{"formula": "rhombohedral polonium", "case": "(10-11)-oriented surface, 13.1 Å thick", "xc": "HSE", "density of states within about 0.2 eV of the Fermi energy [states/eV per atom]": 0.403}
{"formula": "Co3NiP4", "sg": "Pm, No. 6", "case": "substitutional iron impurity at the cobalt site (site 1 of 3), 1 out of 12", "xc": "optB88-vdW", "density of states within about 0.4 eV of the Fermi energy [states/eV per atom]": 0.536}